DFT results

With r²SCAN+D3(BJ)-ATM, we obtain for disilicon dinitride oxide (Si2N2O) (Cmc2_1) ((100) in-plane biaxial strain of +1.6%, no out-of-plane cell relaxation) an E(ε) − E(0) of 6.093 meV atom⁻¹ and an average in-plane stress (tensile positive) of 5.198 GPa. Calculations on AgAlSe2 (P-4m2) (+0.75% biaxial strain in the (001) plane) with r²SCAN+SOC yield an E(ε) − E(0) of 0.556 meV atom⁻¹ and an average in-plane stress (tensile positive) of 0.489 GPa. Calculations on Mg3CdO4 (Pmmm) (uniaxially strained by -0.75% along [100]) with PET-MAD-S 1.6+D3(BJ) (machine-learned potential) yield an E(ε) − E(0) of 0.492 meV atom⁻¹ and a σ_uniaxial (tensile > 0) of -2.041 GPa. With r2SCAN, we obtain for SrCO3 (R3m) (+0.75% uniaxial strain along [0001]) an E(ε) − E(0) of -0.008 meV atom⁻¹ and a σ_uniaxial (tensile > 0) of 0.315 GPa. With r2SCAN, we obtain for indium phosphate (InPO4) (Cmmm) (shear strain of +1.8% between the [010] and [100] directions) an E(ε) − E(0) of 0.444 meV atom⁻¹ and a shear stress σs of 0.804 GPa. With SevenNet-l3i5 (machine-learned potential), we obtain for Mg3HgS4 (Cmmm) (+1.8% shear strain between [100] and [010]) an E(ε) − E(0) of 0.685 meV atom⁻¹ and a shear stress σs of 0.638 GPa. Calculations on PbSnTe2 (R3m) (+2.4% uniaxial deformation along [1-100], cell otherwise fixed) with r2SCAN yield an E(ε) − E(0) of 3.161 meV atom⁻¹ and a σ_uniaxial (tensile > 0) of 1.173 GPa. Calculations on ZnCrF6 (R-3) (-2.4% uniaxial strain along [0001]) with MACE-MPA-0 (machine-learned potential) yield an E(ε) − E(0) of 1.506 meV atom⁻¹ and a σ_uniaxial (tensile > 0) of -1.532 GPa. With MEAM (force field), we obtain for rock-salt titanium carbide (uniaxially strained by -1% along [111]) an E(ε) − E(0) of 1.120 meV atom⁻¹ and a σ_uniaxial (tensile > 0) of -3.321 GPa. Calculations on TiAg (Pmma) (+2.4% biaxial strain in the (010) plane, other dimensions held) with EAM (force field) yield an E(ε) − E(0) of 15.52 meV atom⁻¹ and an average in-plane stress (tensile positive) of 5.504 GPa. With PBEsol+D3(BJ), we obtain for aluminum nitride (AlN) (P4_2/mnm) (uniaxially strained by -1.5% along [110]) an E(ε) − E(0) of 2.207 meV atom⁻¹ and a σ_uniaxial (tensile > 0) of -4.396 GPa. Calculations on zinc germanium phosphide (ZnGeP2) (P-4m2) (+1% isotropic strain within the (001) plane) with PBEsol yield an E(ε) − E(0) of 1.322 meV atom⁻¹ and an average in-plane stress (tensile positive) of 1.291 GPa. With PBEsol, we obtain for wurtzite indium phosphide (P6_3mc) (+1.5% uniaxial deformation along [1-100], cell otherwise fixed) an E(ε) − E(0) of 1.783 meV atom⁻¹ and a σ_uniaxial (tensile > 0) of 1.653 GPa. With r²SCAN+D3(BJ)-ATM, we obtain for Ba3Sc2Cu2O5S2 (I4/mmm) (-1.5% uniaxial strain along [001]) an E(ε) − E(0) of 0.874 meV atom⁻¹ and a σ_uniaxial (tensile > 0) of -1.143 GPa. With EAM (force field), we obtain for L1₂-ordered Pt3Ag (uniaxially strained by -0.8% along [001]) an E(ε) − E(0) of 0.398 meV atom⁻¹ and a σ_uniaxial (tensile > 0) of -1.058 GPa. Calculations on L12 TiCo3 (Pm-3m) (-2.4% biaxial strain in the (111) plane) with MEAM (force field) yield an E(ε) − E(0) of 16.96 meV atom⁻¹ and an average in-plane stress (tensile positive) of -10.15 GPa.